* the reaction cyclo[CH(O)CHCHCHCH]* + O* → cyclo[CCHCH(O)CHCH]* + OH* on Ir(211): rev-vdW-DF2 (remark: a much lower path may exist) length of the breaking C-H bond in the transition state 1.45 Å, r(H···O) of the newly forming bond in the transition structure 1.16 Å, magnitude of the imaginary vibrational wavenumber at the saddle point, slab kept rigid 1317 cm-1, q_Bader(ads) at the TS -1.14 e, ZPE correction to E_a,fwd -0.17 eV
* amorphous Al2O3 with 7.2 OH/nm², inhibitor layer of (diethylamino)trimethylsilane (bound by SiMe3(NEt2) + H* → SiC3H9* + C4H11N), supercell area of 1.11 nm²: HSE06-D3(BJ)//r2SCAN+rVV10 (remark: r2SCAN+rVV10 missed its lab check on layers' densities and losses; one patch of a glass that a learned potential made; the slab has a lower form; this layer may not form) reaction energy per added molecule from 0 to 0.9 per nm² -1.25 eV, reaction energy per added molecule from 0.9 to 1.8 per nm² -1.24 eV, reaction energy per added molecule from 1.8 to 2.7 per nm² -1.08 eV, reaction energy per added molecule from 2.7 to 3.6 per nm² -0.39 eV
* diamond-cubic germanium [Fd-3m], Se_Ge-v_Ge complex, at the energy minimum of the migration path: r2SCAN meta-GGA (remark: this method missed its lab check) lowest principal value of the defect elastic dipole, q = -2, Fermi energy at the valence-band maximum (expansion positive) -5.7 eV, elastic dipole tensor, middle principal component, q = -2, E_F at VBM, positive if the defect expands the lattice -5.7 eV, largest principal value of the elastic dipole tensor in charge state -2 with the Fermi level at the VBM (positive for lattice expansion) -3.3 eV
* β-trisilicon tetranitride, Ge_Si-v_Si complex, charge state -2, at the N site with 3 Si neighbors at 1.73 Å: r2SCAN meta-GGA net atomic charge from Bader analysis for one N atom 5.0 Å from the center of the defect -2.34 e